DFT results

bare W(110), Cl atom (bonded to Ti, and to W of the surface; one of 4 alike) of intact adsorbed TiCl4, coverage 0.88 per nm²
functional: r²SCAN+rVV10
remark: at best metastable, as a reacted form is lower
bonded Cl–Ti distance: 2.41 Å
distance from adsorbate Cl to the bonded surface W atom: 2.50 Å
height above the topmost non-hydrogen atom of the adsorbate-free surface: 2.6 Å